DFT results

Crystal  Case  Method  Remark  Result
α-quartz SiO2(0001) surface with 9.7 F atoms/nm²  etch step (*O)SiF3 + ClF3(g) → *OClF2 + SiF4(g) (ClF3 breaking the last Si-O back bond; once the site has reacted with 1 HF), simulation cell of 1.44 nm²  HSE06-D3(BJ)//r2SCAN+rVV10  not checked against measurements; a better way to the gas may need less  desorption energy E_des of the volatile product 0.17 eV
bare rutile SnO2(110)  etch step *OH + *OH → *O + H2O(g) (H2O forming from OH and a neighbouring OH; once the site has reacted with 2 HF), 1.29 nm² cell  rev-vdW-DF2//r2SCAN+rVV10  not checked against measurements; a better way to the gas may need less; sensitive to the slab's thickness  desorption energy E_des of the volatile product 1.97 eV
W(110) with 0.9 Cl per nm² on its terrace  etch step *WO + *Cl → WOCl(g) (the W is an adatom, and takes Cl from the terrace), 1.13 nm² cell  RPBE//r2SCAN+rVV10  not checked against measurements; the open-shell product is less sure  ΔE_des of the gaseous product 5.30 eV
Ge(110):H (1 H per top Ge)  etch step (*Ge)(*GeH)GeF2 + HF(g) + HF(g) → (*Ge)GeF3 + *GeH2 + HF(g) (HF breaking the Ge-Ge chain bond, with a second HF as the proton's relay; once the site has reacted with 1 HF), simulation cell of 1.36 nm²  HSE06-D3(BJ)//r2SCAN+rVV10 with a ωB97M-V cluster correction  not checked against measurements; a better way to the gas may need less  desorption energy E_des of the volatile product 0.35 eV
β-Si3N4(0001) with 6.0 F and 6.0 NH per nm²  etch step (*N)2(*NH)SiF + HF(g) + H2O(g) → (*N)(*NH)SiF2 + *NH + H2O(g) (HF breaking the Si-N back bond (to *N), with H2O as the proton's relay), 1.50 nm² cell  HSE06-D3(BJ)//r2SCAN+rVV10 with a ωB97M-V cluster correction  not checked against measurements; a better way to the gas may need less  desorption energy E_des of the volatile product 0.40 eV
monoclinic ZrO2 (001) surface without adsorbates  etch step *Zr + *OH + HCl(g) → *Zr-Cl + H2O(g) (HCl turning OH into H2O; once the site has reacted with 1 HCl), simulation cell of 1.07 nm²  r2SCAN+rVV10  not checked against measurements; includes a rearrangement after desorption; the reference surface relaxed to a lower form; the surface is metastable, as it has a lower form  desorption energy E_des of the volatile product 0.16 eV
HfO2(-111) (monoclinic, fluorinated surface, 18.3 F/nm²)  ligand transfer F* + Htfac → tfac* + HF (tfac = trifluoroacetylacetonate), which hands tfac to a top Hf atom (originally bonded to 5 F and 3 O), surface area of 1.31 nm² per cell  ωB97M-V//r2SCAN+rVV10  not checked against measurements; includes a rearrangement after desorption; the starting site has a lower form; the surface is metastable, as it has a lower form  ΔE_des of the gaseous product -0.75 eV
Si(100)-(2×1), with one NH2 and one H on each dimer, and every NH2 on the same side of the row  etch step (*Si)2(*SiH)Si(NH2) + HF(g) + HF(g) → (*Si)(*SiH)SiF(NH2) + *SiH + HF(g) (HF breaking the Si-Si back bond, with a second HF as the proton's relay), 1.18 nm² cell  r2SCAN+rVV10  not checked against measurements; a better way to the gas may need less  desorption energy E_des of the volatile product 0.39 eV
InSb (110) surface, otherwise clean  reaction C2H5* → H* + C2H4(g) (β-hydride elimination; the group's β H atom goes to a surface Sb atom that is three or more bonds from its site) at two bonded surface atoms (In-C2H5 and bare Sb), A = 1.80 nm² per surface cell  RPBE//r2SCAN+rVV10  not checked against measurements  energy of desorption of the gaseous product -0.36 eV
Co(0001) with 1.2 F per nm² on its terrace  etch step *CoF + *F → CoF2(g) (the Co is an adatom, and takes F from the terrace), 0.84 nm² cell  rev-vdW-DF2//r2SCAN+rVV10  not checked against measurements; the open-shell product is less sure; the product is barely a minimum  ΔE_des of the gaseous product 2.20 eV
Si0.5Ge0.5(100)-2×1 with one Cl saturating the dangling bond of each dimer atom  etch step (*Si)SiCl3 + *Ge-Cl → *Si-*Ge + SiCl4(g), where the two that stay were already bonded before the step (SiCl4 leaving, with a neighbour's Cl; once the site has reacted with 2 Cl2), Si–Cl = 2.05/2.05/2.06 Å and Si–Si = 2.46 Å at the reacting Si before scission of its 2.46 Å bond, 1.22 nm² supercell  rev-vdW-DF2//r2SCAN+rVV10  r2SCAN+rVV10 missed its lab check on desorption; includes a rearrangement after desorption; includes the strain of a crowded layer; may include the relief of strain in an etched pit; one random arrangement of the alloy  desorption energy E_des of the volatile product -0.31 eV
GaN(0001) with a 3:1 OH:H2O termination of the top-layer Ga atoms  reaction O-H* + Ti(NMe2)4 → O-Ti(NMe2)3* + HNMe2 (first ligand exchange), A = 1.05 nm² per surface cell  RPBE//r2SCAN+rVV10  not checked against measurements; includes a rearrangement after desorption; other bonds change too; the polar slab has an unscreened field  energy of desorption of the gaseous product -1.66 eV
bare (010) surface of β-Ga2O3  etch step *Ga + *OH + HF(g) → *Ga-F + H2O(g) (HF turning OH into H2O; once the site has reacted with 1 HF), simulation cell of 1.37 nm²  rev-vdW-DF2//r2SCAN+rVV10  not checked against measurements; includes a rearrangement after desorption; the surface is metastable, as it has a lower form  desorption energy E_des of the volatile product 1.56 eV
pristine (111) facet of bixbyite-phase In2O3  etch step *OH + *OH → *O + H2O(g) (H2O forming from OH and a neighbouring OH; once the site has reacted with 2 HF), simulation cell of 1.78 nm²  RPBE//r2SCAN+rVV10  not checked against measurements; a better way to the gas may need less; the product is barely a minimum  desorption energy E_des of the volatile product 0.67 eV
hydroxylated α-Al2O3(0001), with 5.1 terminal OH and 5.1 bridging OH per nm²  etch step *Al + *OH + HBr(g) → *Al-Br + H2O(g) (HBr turning OH into H2O), 1.37 nm² cell  HSE06-D3(BJ)//r2SCAN+rVV10  not checked against measurements; a better way to the gas may need less; other bonds change too  desorption energy E_des of the volatile product 0.90 eV
a-AlOF  ligand transfer F* + CCl4 → Cl* + CFCl3, which hands Cl to a top Al atom (originally bonded to 4 F and 2 O), surface area of 1.39 nm² per cell  HSE06-D3(BJ)//r2SCAN+rVV10  not checked against measurements; includes a rearrangement after desorption; one site of one small amorphous model; the starting site has a lower form  ΔE_des of the gaseous product -0.63 eV